DFT results

fcc Ir symmetric tilt Σ5 (210)/[001] GB with F solute, best interstitial site found, one segregated atom per 0.83 nm² of boundary plane | r2SCAN meta-GGA (remark: this method missed its lab check) | solute segregation energy, referenced to a substitutional site in bulk Ir (negative values favour segregation) -1.17 eV